Formula; Case; Theory; Remark; Initial-state O 1s core-level binding energy shift relative to the O average in the defect-free film [eV]; O 1s binding energy shift in the initial-state approximation, relative to the same atom without the defect [eV]
amorphous InGaZnO4 of low density (4.75 g/cm³); "O atom (bonded to 2 In and 1 Ga; 2.42 Å from the defect) at interstitial H (charge +1; as a hydroxyl; nearest metals Zn at 2.6 Å, In at 2.6 Å, In at 2.7 Å, Ga at 3.3 Å and Ga at 3.6 Å)"; r2SCAN meta-GGA; "not checked against measurements; a learned potential made the glass; includes a lasting rearrangement of the glass; without the cell's charged background, about 0.2 eV higher per unit of positive charge; with the core hole its sign may differ"; -0.26; -0.19